We ran RPBE-D3//r2SCAN+rVV10 on atomic F adsorbed on chlorinated rutile TiO2(110), with 2.6 terminal Cl and 2.6 bridging Cl per nm² (coverage 0.87 per nm²) (remark: not checked against measurements; depends on the slab's thickness; a bond of the surface opens) and found that its adsorption energy (negative if bound) is -2.99 eV and its adsorption energy (against half a free F2 molecule) is -2.01 eV.
We ran r2SCAN+rVV10 on SiH2(NEt2)2 adsorbed on dried amorphous SiO2, with strained, exposed Si and 1.4 free OH per nm² (coverage 0.69 per nm², intact) (remark: this method missed its lab check; one small patch, and a learned potential made the glass; the surface is metastable, as it has a lower form; at best metastable, as a reacted form is lower in r2SCAN+rVV10) and found that its adsorption energy (negative if bound) is -1.81 eV.
When GaMe3 adsorbed on Si0.5Ge0.5(100)-(2×1), with one H on each dimer atom (coverage 0.82 per nm², intact) is calculated with HSE06-D3//r2SCAN+rVV10 (remark: not checked against measurements; one random arrangement of the alloy; at best metastable, as a reacted form is lower in r2SCAN+rVV10), the adsorption energy (negative if bound) is -0.61 eV.
When acetylacetone (enol) adsorbed on Si(100)-(2×1), with one OH and one H on each dimer, and every OH on the same side of the row (coverage 0.85 per nm², intact) is calculated with ωB97M-V//r2SCAN+rVV10 (remark: not checked against measurements; at best metastable, as a reacted form is lower in r2SCAN+rVV10), the adsorption energy (negative if bound) is -0.72 eV.
We ran RPBE-D3//r2SCAN+rVV10 on Hf(NMe2)4 adsorbed on bare monoclinic HfO2(001) (coverage 0.95 per nm², intact) (remark: not checked against measurements; partly dissociated, with a bond stretched by over 18%; the clean slab may have lower forms) and found that its adsorption energy (negative if bound) is -4.27 eV.
When adsorbed CF$_{3}$COOH on β-Si$_{3}$N$_{4}$(0001) terminated with 6.0 F plus 6.0 NH per nm² (coverage 0.67 per nm², intact) is calculated with HSE06-D3//r2SCAN+rVV10 (remark: not checked against measurements), the adsorption energy (negative if bound) is -0.56 eV.
When WCl$_{6}$ on an a-Al$_{2}$O$_{3}$ surface with an OH density of 7.2 nm⁻² (coverage 0.90 per nm², intact) is calculated with rev-vdW-DF2//r2SCAN+rVV10 (remark: not checked against measurements; one small patch, and a learned potential made the glass; the surface is metastable, as it has a lower form; a bond of the surface opens), the adsorption energy (negative if bound) is -0.69 eV.
We ran vdW-DF2 on SiF$_{2}$ on the bare molybdenum (110) surface (coverage 0.89 per nm², intact) (remark: the same calculation in r2SCAN+rVV10 missed its lab check) and found that its adsorption energy (negative if bound) is -1.68 eV.